{"formula": "tetragonal SrC2", "xc": "AM05", "remark": "doubtful: it includes the strain energy of another functional's geometry", "total energy with respect to the P-1 structure (form 1) [meV atom⁻¹]": 2.740}